Simulation summary

r2SCAN+rVV10 run on Si(111) surface with its remaining dangling bonds terminated by H, reaction Ga(CH3)3(g) → Ga(CH3)2* + CH3* (dissociative adsorption) at two neighbouring top atoms (bare Si and bare Si), 1.15 nm² cell (remark: not checked against measurements) finished: adsorption energy before reaction (negative if bound) = -0.48 eV, reaction energy (from the separated reactants to the product) = -3.03 eV